formula	space group	method	result
monoclinic YGa3N4	No. 8	r2SCAN+rVV10	mass per unit volume 5.70 g/cm^3; energy relative to competing phases 229 meV/atom; E_coh 4.89 eV atom⁻¹
ZnSnBi2	I-42d	DFT (r2SCAN)	mass per unit volume 7.20 g/cm^3; energy relative to competing phases 45 meV/atom; E_coh 2.26 eV atom⁻¹; total DOS at the Fermi energy 0.05 per eV per atom
orthorhombic Cu2SiSeS2	No. 44	r2SCAN+rVV10	mass per unit volume 4.51 g/cm^3; energy relative to competing phases 3 meV/atom; E_coh 4.15 eV atom⁻¹
Sr2Ca3Pb3	P63/mcm	DFT (r2SCAN)	mass per unit volume 5.26 g/cm^3; E_coh 2.93 eV atom⁻¹; total DOS at the Fermi energy 0.963 per eV per atom